Task: estimate the r2SCAN result for U3B2C (P3m1, #156).
Answer: average volume per atom 13.7 Å3/atom

Q: What does r2SCAN give for ordered Rb0.75K1.25O (Cm, #8)?
A: The net magnetization is 0.00 μB/atom.